First-principles data

According to optPBE-vdW, hexagonal AuSbO2 (P63/mmc) has an average DOS within approximately ±0.2 eV of the Fermi level of 0.066 states/eV per atom.